DFT results

WSSe (Cm), two-dimensional crystal, layer number N = 1; PBE+D3(BJ); average nearest-neighbor distance: 2.455 Å; height difference Δz between the highest and lowest atoms: 3.264 Å; lattice constant a: 3.220 Å
Cu3Sn(100) surface (Pmmn), film thickness 8.7 Å; DFT (PBE); average nearest-neighbor distance: 2.643 Å; slab thickness between the outermost nuclei: 6.901 Å; shortest interatomic distance: 2.596 Å
CSi3 (P3m1), (11-20) surface, 5.0 Å film; DFT (PBEsol); average nearest-neighbor distance: 1.974 Å; slab thickness between the outermost nuclei: 4.344 Å; shortest interatomic distance: 1.800 Å
NiFe, (110) surface slab, ~9 Å thick ({100} of the parent cubic lattice), outermost Fe replaced by Ru; DFT (PBE); average nearest-neighbor distance: 2.494 Å; height difference Δz between the highest and lowest atoms: 7.354 Å; distance from a substituent to the closest unsubstituted atom of the slab: 2.527 Å
C54 TiSi2(001) surface (Fddd), film thickness 4.3 Å; DFT (PBEsol); average nearest-neighbor distance: 2.477 Å; slab thickness between the outermost nuclei: 2.213 Å; shortest interatomic distance: 2.449 Å
Ni3Al2Sb2(010) surface (Cm), film thickness 5.9 Å; DFT (PBE); average nearest-neighbor distance: 2.481 Å; slab thickness between the outermost nuclei: 4.584 Å; shortest interatomic distance: 2.381 Å
ReTe2(110) surface (Pa-3), film thickness 4.6 Å; DFT (PBEsol); average nearest-neighbor distance: 2.621 Å; slab thickness between the outermost nuclei: 4.047 Å; shortest interatomic distance: 2.578 Å
TiTaSi4(010) surface (P21/m), film thickness 7.1 Å; DFT-LDA; average nearest-neighbor distance: 2.449 Å; slab thickness between the outermost nuclei: 5.559 Å; shortest interatomic distance: 2.353 Å
LaCuAl3 (I4mm), (100) surface, 8.6 Å film; DFT (PBE); average nearest-neighbor distance: 2.633 Å; slab thickness between the outermost nuclei: 6.713 Å; shortest interatomic distance: 2.403 Å
ordered Cd0.8Hg0.2S(11-20) surface (R3m), film thickness 8.4 Å; DFT (PBE); average nearest-neighbor distance: 2.507 Å; slab thickness between the outermost nuclei: 6.825 Å; shortest interatomic distance: 2.488 Å
Ni2MnGa, (100) surface slab, ~8 Å thick ({110} of the parent tetragonal lattice), outermost Mn replaced by W; DFT (PBEsol); average nearest-neighbor distance: 2.472 Å; height difference Δz between the highest and lowest atoms: 5.931 Å; distance from a substituent to the closest unsubstituted atom of the slab: 2.482 Å
tetragonal perovskite BaPbO3(100) surface, film thickness 12.0 Å; DFT (PBEsol); average nearest-neighbor distance: 2.229 Å; slab thickness between the outermost nuclei: 11.20 Å; shortest interatomic distance: 2.028 Å
Sb2Te3(100) surface (Immm), film thickness 6.5 Å; DFT (PBEsol); average nearest-neighbor distance: 2.993 Å; slab thickness between the outermost nuclei: 5.792 Å; shortest interatomic distance: 2.831 Å
NbN (I41md), (110) surface, 17.5 Å film; r2SCAN meta-GGA; average nearest-neighbor distance: 2.180 Å; slab thickness between the outermost nuclei: 16.29 Å; shortest interatomic distance: 2.112 Å
Si2N2O (Cmc21), (110) surface, 14.2 Å film; DFT (PBE); average nearest-neighbor distance: 1.667 Å; slab thickness between the outermost nuclei: 12.59 Å; shortest interatomic distance: 1.613 Å
CdZn2SSe2(010) surface (Cm), film thickness 6.1 Å; DFT (PBE); average nearest-neighbor distance: 2.395 Å; slab thickness between the outermost nuclei: 4.595 Å; shortest interatomic distance: 2.283 Å
TiSn2SSe5 (Cm), two-dimensional crystal, layer number N = 1; PBE+D3(BJ); average nearest-neighbor distance: 2.598 Å; height difference Δz between the highest and lowest atoms: 3.220 Å; lattice constant a: 3.648 Å; b: 19.64 Å
Ti2SiGe (P-6m2), (010) surface, 5.2 Å film; DFT (PBEsol); average nearest-neighbor distance: 2.509 Å; slab thickness between the outermost nuclei: 3.931 Å; shortest interatomic distance: 2.493 Å
1T-TaS2, two-dimensional crystal, layer number N = 1; PBE+D3(BJ); average nearest-neighbor distance: 2.471 Å; height difference Δz between the highest and lowest atoms: 3.086 Å; lattice constant a: 3.343 Å
Zn2AsBr (R3m), (11-20) surface, 8.1 Å film; DFT-LDA; average nearest-neighbor distance: 2.364 Å; slab thickness between the outermost nuclei: 7.023 Å; shortest interatomic distance: 2.298 Å
BPC2(110) surface (P2221), film thickness 14.3 Å; DFT (PBEsol); average nearest-neighbor distance: 1.656 Å; slab thickness between the outermost nuclei: 13.48 Å; shortest interatomic distance: 1.482 Å
rock-salt ZrN (Fm-3m), (001) surface, 11.5 Å film; DFT (PBE); average nearest-neighbor distance: 2.252 Å; slab thickness between the outermost nuclei: 9.311 Å; shortest interatomic distance: 2.181 Å
ordered PdGe0.5Si0.5(001) surface (P21), film thickness 5.4 Å; DFT (PBE); average nearest-neighbor distance: 2.416 Å; slab thickness between the outermost nuclei: 4.020 Å; shortest interatomic distance: 2.364 Å
Ti6GaAl5 (C2/m), (001) surface, 17.8 Å film; DFT (PBEsol); average nearest-neighbor distance: 2.770 Å; slab thickness between the outermost nuclei: 15.76 Å; shortest interatomic distance: 2.749 Å